Simulation summary

Calculations on a Si vacancy near the interface of coherently strained Si0.75Ge0.25 on a Si(001) substrate (Si side of interface 1, 3.4 Å in, site bound to 4 Si) with r2SCAN meta-GGA (remark: one site in one model; one charge is only metastable; a nearby site is lower; a lower state of another sort isn't counted; the same calculation in HSE06 missed its lab check) yield a transition level above valence band of Si0.75Ge0.25 (+1/0) of -0.16 eV.